DFT results

At the r²SCAN level, Cd6Te4SSe in Cm shows a V/N of 32.4 Å³ per atom.
According to rev-vdW-DF2, HfTi3Se8 in P-3m1 has a V/N of 22.2 Å³ per atom.